First-principles data

| formula | method | remark | result |
|---|---|---|---|
| H diffusion along the Σ5(210)[001] STGB in fcc Au | RPBE | the same calculation in r2SCAN missed its lab check | activation energy for migration of interstitial H along [001] 0.19 eV; activation energy for migration of interstitial H along [12̄0] 0.20 eV |
| H diffusion along the Σ3 (110) twist grain boundary in bcc Mo | r2SCAN meta-GGA | this method missed its lab check | activation energy for migration of interstitial H along [11̄2] 0.44 eV; activation energy for migration of interstitial H along [11̄1̄] 0.45 eV |
| boundary diffusion of H in hcp Ru along the (101̄2)[12̄10] symmetric tilt boundary | r2SCAN meta-GGA | this method missed its lab check | activation energy for migration of interstitial H along [12̄10] 0.29 eV; activation energy for migration of interstitial H along [101̄1̄] 0.76 eV |